DFT results

According to GGA-PBEsol, a titanium-for-tantalum substitution (site 3 of 3) in Ta3NbMo4 (P4/mmm) (site fraction 1/12) has a substitution energy E_sub of 0.2 eV.
According to GGA-PBEsol, FeN4 (P-1) has a ΔEf of 0.3 eV/atom.
According to SOGGA, a neutral strontium vacancy defect (8-fold site) in Sr3IrO6 (P21/c) (40-atom simulation cell) (remark: not the ground state; doubtful: the moment doesn't fit the electron count, so bands are partly filled on this k-mesh) has a net magnetic moment of the simulation cell (spin only) of 2.499 μ_B and a maximum local spin moment of 1.105 μ_B.
At the r²SCAN level, an iodine-for-tellurium substitution (3-fold site) in Chevrel-phase Mo3Te4 (site fraction 1/16) shows a unit-cell edge length a of 10.46 Å, a unit cell dimension c of 11.78 Å, a mean distance between the dopant and its 3 nearest neighbours of 2.794 Å and a relative variation of the volume per atom of 0.228 %.